DFT results

DFT-r2SCAN gives Cr2PmCsO8 [P-3m1] a minimum Cr–O interatomic distance of 1.60 Å, a minimum Pm–O interatomic distance of 2.32 Å and a minimum Cs–O interatomic distance of 3.26 Å.